Simulation summary

With DFT (r2SCAN), we obtain for Al2YN3 (100) in P21/m, No. 11 (film thickness 16.7 Å) an ionization potential of 2.8 eV.
Calculations on AlInO3 (11-20) in R3c, No. 161 (film thickness 7.8 Å) with DFT-PBE yield an ionization potential of 6.6 eV.
Calculations on the (11-20) surface of Cu2GaInO4 in P-3m1 (4.7 Å film) with DFT-PBEsol yield an ionization potential of 4.7 eV.
With DFT (r2SCAN), we obtain for 2H-silicon carbide (11-20) in P63mc, No. 186 (H-terminated 6.2 Å slab) an ionization potential of 5.5 eV.
Calculations on the (010) surface of Al3InP2Sb2 in Cm (8.4 Å film) with DFT-PBE yield an ionization potential of 5.2 eV.
Calculations on ordered Zr0.5Hf0.5O2 (100) in I-4m2, No. 119 (film thickness 8.0 Å) with DFT-PBE yield an ionization potential of 6.7 eV.
Calculations on a slab model of the (110) surface of boron phosphide (BP) (~10 Å thick, outermost P replaced by As) with WC yield an ionization potential of 5.2 eV.
Calculations on a two-dimensional crystal of WSSe in R3m, No. 160 (N = 2 layers) with MS2 (remark: doubtful) yield an ionization potential of 5.8 eV.
With HSE03, we obtain for a sheet of Y2Te2Se an ionization potential of 6.1 eV.
Calculations on zinc-blende gallium arsenide (110) (film thickness 10.0 Å) with DFT (r2SCAN) yield an ionization potential of 5.2 eV. Experimentally, it has an ionisation energy of 5.5 eV (zinc blende, single crystal, (110) face, cleaved in UHV).
With HSE06@PBE, we obtain for the (11-20) facet of thallium bismuth sulfide (TlBiS2) in R-3m, No. 166 (film thickness 8.3 Å) an ionization potential of 5.3 eV.
Calculations on ZnCd2SeTe2 (11-20) in P3m1, No. 156 (film thickness 8.8 Å) with HSE06@PBE yield an ionization potential of 5.8 eV.